| Compound | Symmetry | System | Method | Result |
|---|---|---|---|---|
| BLiLu2O5 | #55 | - | HSE06 hybrid DFT | V/N 11.9 A^3/atom |
| Br7N8NbSTi7 | #99 | wavelength: 850, thickness: 1500, diameter: 30, bias: 3, gap: HSE06, bands: hse06 | a photodiode's simulation (drift-diffusion, with HSE06's gap and carriers and r2SCAN's spectrum) | QE (λ = 850 nm) 93 %; saturation current density J_sat 1483.9 A/cm² |